DFT results

When orthorhombic La2Ti2O7 (Cmc2_1, orthorhombic) is calculated with DFT (PBEsol), the unit-cell parameter a is 3.892 angstrom, the b-axis lattice constant is 25.43 angstrom and the c lattice constant is 5.530 angstrom.
When SnSi3 (Fmm2) is calculated with DFT (r2SCAN), the VRH shear modulus G is 40.48 GPa, the Hill Young's modulus E_H is 102.2 GPa, the Hill-averaged Poisson ratio is 0.262, the isotropic aggregate V_P is 6.067 km/s, the S-wave velocity of the polycrystalline material is 3.446 km/s and the elastic Debye temperature θ_D is 391.6 K.
When AgBiO2 (Pmc2_1, orthorhombic) is calculated with DFT (PBE), the S-wave velocity of the polycrystalline material is 1.203 km/s and the elastic Debye temperature θ_D is 157.6 K.
We ran rSCAN on a (0001) film of SiO2 (about 7 Å thick, with Se for the outermost O) and found that its ionization potential (IP) is 6.80 eV.
We ran PET-MAD-S 1.6 (machine-learned potential) on a MoGeSi(1 0 0) slab (I4mm, tetragonal) (4.9 Å film) and found that its surface energy σ is 2.29 J m-2.
When the (11-20) surface of HgZnSeTe (P3m1) (6.5 Å film) is calculated with PBEsol+D3(BJ), the E_vac − E_CBM is 4.18 eV.
We ran revPBE on a tetragonal rutile VO2(1 0 0) slab (11.3 Å film) and found that its DOS within ~0.2 eV of E_F is 0.440 states/eV per atom, its spin polarisation near the Fermi level is 96.02 % and its highest spin magnetic moment among all atomic sites is 0.935 Bohr magnetons.
When a 2D slab of HfSe2 (under -0.8% of biaxial strain in its plane) is calculated with DFT (PBEsol), the E_vac − E_CBM is 5.06 eV.